Formula & Case & Method & Remark & Energy cost of removal at the easiest site found, with any ligands abstracted from the surface [eV] \\
\hline
mixed H/Br-terminated Si(100)-(2×1), made from the one-H-per-dimer-atom surface by replacing 3.4 H per nm² with Br & removal of one surface atom as SiBr(g), cell area 1.18 nm² & rev-vdW-DF2//r²SCAN+rVV10 & not checked against measurements; an upper bound & 5.92 \\